Calculated properties

rev-vdW-DF2 run on NH2 adsorbed on Ir(211) precovered with 1.8 CH2CHCH2 per nm², 1.09 nm² cell finished: net Bader charge of the adsorbate = -0.26 e, work function change upon adsorption, ΔΦ = -0.20 eV, harmonic ν_max of the adsorbate = 3452 cm⁻¹
rev-vdW-DF2 run on SiHI2 adsorbed on Si-terminated MnP-type RhSi(011) (axes b < a < c) precovered with 4.4 CH2CHCH2 per nm², 1.58 nm² of surface per periodic cell (remark: the layer rearranges into a higher form than its reference, and a lower one may exist) finished: net Bader charge of the adsorbate = 0.23 e, work function change upon adsorption, ΔΦ = 0.00 eV, harmonic ν_max of the adsorbate = 1524 cm⁻¹
rev-vdW-DF2 run on SiH₃SiH₂ on NiSi(111) with mixed Ni/Si termination and a Me-amd precoverage of 1.9 per nm², 1.54 nm² cell, Me-amd: N,N'-dimethylacetamidinate (remark: the layer rearranges into a higher form than its reference, and a lower one may exist; the search may have missed a lower arrangement of the layer) finished: net Bader charge of the adsorbate = -0.19 e, work function change upon adsorption, ΔΦ = -0.25 eV, harmonic ν_max of the adsorbate = 2147 cm⁻¹
rev-vdW-DF2 run on AlH(MeCp) adsorbed on Al-terminated D023-ZrAl3(110) finished: net Bader charge of the adsorbate = -0.70 e, ΔΦ_ads at an area of 1.47 nm² per adsorbate = -0.39 eV, harmonic ν_max of the adsorbate = 3125 cm⁻¹
rev-vdW-DF2 run on Ru(tmm)(CO)3 adsorbed on Ru(10-15) precovered with 2.4 tmm per nm², 1.69 nm² cell, tmm: trimethylenemethane (remark: a ligand is bound by another atom than usual) finished: net Bader charge of the adsorbate = -1.67 e, work function change upon adsorption, ΔΦ = 0.16 eV, harmonic ν_max of the adsorbate = 3085 cm⁻¹
rev-vdW-DF2 run on Al(CH₃)₂ on Al/Sc-terminated Al₃Sc(111) with preadsorbed acac (2.5 nm⁻²), 2.03 nm² cell, acac: acetylacetonate finished: net Bader charge of the adsorbate = 0.79 e, work function change upon adsorption, ΔΦ = 0.18 eV, harmonic ν_max of the adsorbate = 2997 cm⁻¹
r²SCAN+rVV10 run on C₂H₄ on clean Al(111), 0.91 intact molecules per nm² (remark: some Bader basins are ill defined) finished: net Bader charge of the adsorbate = -1.30 e
rev-vdW-DF2 run on CH adsorbed on Al-terminated γ-TiAl(110) precovered with 15.3 Al per nm², 1.37 nm² of surface per periodic cell finished: net Bader charge of the adsorbate = -2.06 e, work function change upon adsorption, ΔΦ = -0.08 eV, harmonic ν_max of the adsorbate = 2980 cm⁻¹